Task: estimate the HSE06-D3(BJ)//r2SCAN+rVV10 result for the etch step ClF3(g) → ClF2 (on 1 O) + F (on 1 Zr) (ClF3 breaking its Cl-F bond) on bare monoclinic ZrO$_{2}$(-111) slab (simulation cell of 1.33 nm²) (remark: not checked against measurements).
Answer: reaction energy (from the separated reactants to the product) -1.46 eV and energy of the same dissociation (from the separated reactants to its lowest product found, which may be bonded otherwise than in the equation) -3.33 eV